We ran CCSD(T)//ωB97X-D3(BJ) on the gas-phase ion-pair formation e⁻ + TaCl2(NMe2) → TaCl2⁻ + NMe2⁺ (rearranged) + e⁻ (remark: not checked against measurements; a ground state's spin is unsure) and found that its 0 K thermochemical threshold energy is 8.21 eV.
We ran r2SCAN-D4//ωB97X-D3(BJ) on the gas-phase dissociative ionization Mn(OH)(hfac) + e⁻ → Mn(OH) + hfac⁺ (rearranged) + 2 e⁻ (hfac: hexafluoroacetylacetonato) (remark: not checked against measurements) and found that its 0 K thermochemical threshold energy is 14.65 eV.
When the gas-phase ion-pair formation e⁻ + Sb(NMe2)3 → Sb(NMe2)2⁻ + NMe2⁺ (rearranged) + e⁻ is calculated with PBE0-D3(BJ)//ωB97X-D3(BJ) (remark: not checked against measurements), the 0 K thermochemical threshold energy is 7.06 eV.
When gas-phase dissociative electron capture by TeH(hmds) giving neutral TeH and the hexamethyldisilazide anion (hmds: bis(trimethylsilyl)amido) is calculated with B2GP-PLYP-D3(BJ)//ωB97X-D3(BJ) (remark: not checked against measurements), the 0 K thermochemical threshold energy is -0.22 eV.
We ran r2SCAN-D4//ωB97X-D3(BJ) on the gas-phase electron-impact dissociative ionization e + SbCl2(NiPr2) → SbCl2⁺ + NiPr2 + 2e (remark: not checked against measurements) and found that its 0 K thermochemical threshold energy is 10.49 eV.
We ran CCSD(T)//ωB97X-D3(BJ) on the gas-phase dissociative electron attachment e⁻ + GaCl(NEt2) → Ga(NEt2) + Cl⁻ (remark: not checked against measurements) and found that its 0 K thermochemical threshold energy is -1.08 eV.
When the gas-phase dissociative electron attachment e⁻ + PtCl2(cod) → PtCl(cod)⁻ (rearranged) + Cl (cod: 1,5-cyclooctadiene) is calculated with ωB97M-V//ωB97X-D3(BJ) (remark: not checked against measurements), the 0 K thermochemical threshold energy is 1.86 eV.
When the gas-phase dissociative ionization e⁻ + V(NtBu)Br3 → VBr3⁺ + NtBu + 2 e⁻ is calculated with r2SCAN-D4//ωB97X-D3(BJ) (remark: not checked against measurements; the double hybrid and the other functionals disagree), the 0 K thermochemical threshold energy is 12.75 eV.
When the gas-phase dissociative electron attachment e⁻ + Cr(CO)4(PMe3) → Cr(CO)4⁻ + PMe3 is calculated with ωB97M-V//ωB97X-D3(BJ) (remark: not checked against measurements), the 0 K thermochemical threshold energy is 0.30 eV.
We ran B2GP-PLYP-D3(BJ)//ωB97X-D3(BJ) on the gas-phase dissociative electron attachment e⁻ + IrCp(vtms)(CO) → Ir(vtms)(CO) + Cp⁻ (vtms: vinyltrimethylsilane) (remark: not checked against measurements) and found that its 0 K thermochemical threshold energy is 2.50 eV.
When the gas-phase dissociative ionization e⁻ + GeH(OMe)3 → Ge(OMe)3 + H⁺ + 2 e⁻ is calculated with CCSD(T)//ωB97X-D3(BJ) (remark: not checked against measurements), the 0 K thermochemical threshold energy is 17.18 eV.
We ran ωB97M-V//ωB97X-D3(BJ) on the gas-phase dissociative electron attachment e⁻ + ScCp2(SiH3) → ScCp(SiH3)⁻ + Cp (remark: not checked against measurements; a ground state's spin is unsure) and found that its 0 K thermochemical threshold energy is 3.82 eV.
We ran CCSD(T)//ωB97X-D3(BJ) on the gas-phase dissociative electron attachment e⁻ + In(MeCp)Me → In(MeCp) + CH3⁻ (remark: not checked against measurements) and found that its 0 K thermochemical threshold energy is 0.13 eV.
When the gas-phase dissociative electron attachment e⁻ + Zr(OMe)4(OMe2) → Zr(OMe)3(OMe2)⁻ (as loosely held pieces) + OCH3 is calculated with PBE0-D3(BJ)//ωB97X-D3(BJ) (remark: not checked against measurements), the 0 K thermochemical threshold energy is 4.61 eV.
When the gas-phase dissociative ionization e⁻ + Zr(OMe)4(OMe2) → Zr(OMe)3(OMe2)⁺ + OCH3 + 2 e⁻ is calculated with PBE0-D3(BJ)//ωB97X-D3(BJ) (remark: not checked against measurements), the 0 K thermochemical threshold energy is 8.85 eV.
We ran B2GP-PLYP-D3(BJ)//ωB97X-D3(BJ) on the gas-phase reaction e + Cr(C6H6)(CO)2 → C6H6⁺ + Cr(CO)2 + 2e (remark: not checked against measurements; a ground state's spin is unsure; spin-contaminated) and found that its 0 K thermochemical threshold energy is 11.42 eV.